Compound & Space group & Case & Method & Average DOS within approximately ±0.4 eV of the Fermi level [states/eV per atom] \\
\hline
Al2Ta2Ti3C3 & R3m, rhombohedral & substitutional Zn impurity at the Al site (ZnAl) (next to 6 Al, 3 Ta and 3 Ti), substituted fraction x = 1/8 & PBEsol & 0.350 \\